Formula, Space group, Theory, Result
monoclinic AuPtSb, C2/m, r²SCAN, Pt-5d N(E_F) per eV per Pt atom 0.23; Au-5d N(E_F) per eV per Au atom 0.089; Sb-5s N(E_F) per eV per Sb atom 0.054; Sb-5p N(E_F) per eV per Sb atom 0.34
monoclinic Ga2Mg2Pd, C2/m, r²SCAN, Pd-4d N(E_F) per eV per Pd atom 0.14; Ga-4s N(E_F) per eV per Ga atom 0.064; Ga-4p N(E_F) per eV per Ga atom 0.50
orthorhombic Fe2HfIn, Pmma, r²SCAN, Fe-3d N(E_F) per eV per Fe atom 0.52; Hf-5d N(E_F) per eV per Hf atom 0.57; In-5s N(E_F) per eV per In atom 0.036; In-5p N(E_F) per eV per In atom 0.25
Zr4SnGe, P4/mcc, r²SCAN, Zr-4d N(E_F) per eV per Zr atom 0.59; Sn-5s N(E_F) per eV per Sn atom 0.012; Sn-5p N(E_F) per eV per Sn atom 0.11; Ge-4s N(E_F) per eV per Ge atom 0.007; Ge-4p N(E_F) per eV per Ge atom 0.099
Ta14NbIr, Cmmm, r²SCAN, Ta-5d N(E_F) per eV per Ta atom 0.86; Nb-4d N(E_F) per eV per Nb atom 0.93; Ir-5d N(E_F) per eV per Ir atom 0.28
tetragonal AcORhSb, P4/nmm, r²SCAN, Ac-6d N(E_F) per eV per Ac atom 0.14; Ac-5f N(E_F) per eV per Ac atom 0.054; Rh-4d N(E_F) per eV per Rh atom 0.62; Sb-5s N(E_F) per eV per Sb atom 0.006; Sb-5p N(E_F) per eV per Sb atom 0.38; O-2p N(E_F) per eV per O atom 0.033
tetragonal CCoPdSc2, P4/mmm, r²SCAN, Sc-3d N(E_F) per eV per Sc atom 0.46; Co-3d N(E_F) per eV per Co atom 0.78; Pd-4d N(E_F) per eV per Pd atom 0.27; C-2p N(E_F) per eV per C atom 0.16
monoclinic AuNiTa, C2/m, r²SCAN, Ta-5d N(E_F) per eV per Ta atom 0.95; Ni-3d N(E_F) per eV per Ni atom 0.47; Au-5d N(E_F) per eV per Au atom 0.072
tetragonal GaIr2V, P4/mmm, r²SCAN, Ir-5d N(E_F) per eV per Ir atom 0.28; V-3d N(E_F) per eV per V atom 0.78; Ga-4s N(E_F) per eV per Ga atom 0.018; Ga-4p N(E_F) per eV per Ga atom 0.083
rhombohedral Ba3O9Pt2, R-3c, r²SCAN, Ba-5d N(E_F) per eV per Ba atom 0.048; Pt-5d N(E_F) per eV per Pt atom 0.63; O-2p N(E_F) per eV per O atom 0.29
CeNi5Si2, Immm, r²SCAN, Ce-5d N(E_F) per eV per Ce atom 0.41; Ce-4f N(E_F) per eV per Ce atom 1.67; Ni-3d N(E_F) per eV per Ni atom 0.56; Si-3p N(E_F) per eV per Si atom 0.33
orthorhombic PtSc4Zn3, Pmmm, r²SCAN, Sc-3d N(E_F) per eV per Sc atom 0.80; Pt-5d N(E_F) per eV per Pt atom 0.12; Zn-3d N(E_F) per eV per Zn atom 0.016
tetragonal Ga4La2Pt3Sn, P-4m2, r²SCAN, La-5d N(E_F) per eV per La atom 0.80; La-4f N(E_F) per eV per La atom 0.087; Pt-5d N(E_F) per eV per Pt atom 0.24; Ga-4s N(E_F) per eV per Ga atom 0.046; Ga-4p N(E_F) per eV per Ga atom 0.41; Sn-5s N(E_F) per eV per Sn atom 0.048
tetragonal AgHf3Mo2, P4/mmm, r²SCAN, Hf-5d N(E_F) per eV per Hf atom 0.58; Mo-4d N(E_F) per eV per Mo atom 1.17; Ag-4d N(E_F) per eV per Ag atom 0.056
cubic Rh6ScTa, Fm-3m, r²SCAN, Sc-3d N(E_F) per eV per Sc atom 0.16; Ta-5d N(E_F) per eV per Ta atom 0.31; Rh-4d N(E_F) per eV per Rh atom 0.59
triclinic Ta3Ti2W, P-1, r²SCAN, Ti-3d N(E_F) per eV per Ti atom 1.30; Ta-5d N(E_F) per eV per Ta atom 0.89; W-5d N(E_F) per eV per W atom 0.45
cubic Ni4YZn, F-43m, r²SCAN, Y-4d N(E_F) per eV per Y atom 0.18; Ni-3d N(E_F) per eV per Ni atom 0.76; Zn-3d N(E_F) per eV per Zn atom 0.004
La8CO4N3, R-3m, r²SCAN, La-5d N(E_F) per eV per La atom 0.43; La-4f N(E_F) per eV per La atom 0.069; C-2p N(E_F) per eV per C atom 0.10; O-2p N(E_F) per eV per O atom 0.036; N-2p N(E_F) per eV per N atom 0.042
Hf3NiCu2Al3, P-62m, r²SCAN, Hf-5d N(E_F) per eV per Hf atom 0.68; Ni-3d N(E_F) per eV per Ni atom 0.21; Cu-3d N(E_F) per eV per Cu atom 0.15; Al-3p N(E_F) per eV per Al atom 0.22
rhombohedral Rh4VZn3, R-3m, r²SCAN, V-3d N(E_F) per eV per V atom 0.78; Rh-4d N(E_F) per eV per Rh atom 0.46; Zn-3d N(E_F) per eV per Zn atom 0.015
NiRh2Se2, Ibam, r²SCAN, Ni-3d N(E_F) per eV per Ni atom 0.38; Rh-4d N(E_F) per eV per Rh atom 0.52; Se-4p N(E_F) per eV per Se atom 0.18
tetragonal IrMn2Ti3, P4/mmm, r²SCAN, Ti-3d N(E_F) per eV per Ti atom 0.24; Mn-3d N(E_F) per eV per Mn atom 0.67; Ir-5d N(E_F) per eV per Ir atom 0.15
orthorhombic Ba3Ga2Pb2, Immm, r²SCAN, Ba-5d N(E_F) per eV per Ba atom 0.43; Ga-4s N(E_F) per eV per Ga atom 0.041; Ga-4p N(E_F) per eV per Ga atom 0.22; Pb-6s N(E_F) per eV per Pb atom 0.008; Pb-6p N(E_F) per eV per Pb atom 0.16
cubic CPtSc3, Pm-3m, r²SCAN, Sc-3d N(E_F) per eV per Sc atom 0.93; Pt-5d N(E_F) per eV per Pt atom 0.19; C-2p N(E_F) per eV per C atom 0.060